Q: What does r2SCAN meta-GGA give for SrZnTe$_2$ in Cc, no. 9?
A: The crystallographic density D$_x$ is 5.10 g/cm³, the ΔE vs. competing phases is 38 meV per atom and the cohesive energy E$_c$ is 3.22 eV per atom.

Task: estimate the r2SCAN meta-GGA result for the (11-20) surface of CoCuGa3 in P3m1 (no spin).
Answer: electron work function 4.77 eV

Task: estimate the r²SCAN+rVV10 result for Al$_5$BiP$_4$ in R$\bar{3}$m, no. 166.
Answer: volume 22.6 Å³/atom

Q: What does r2SCAN meta-GGA give for Ca$_3$Ag$_4$Si$_3$ in Amm2, no. 38?
A: The net magnetization is 0.00 μ_B/atom.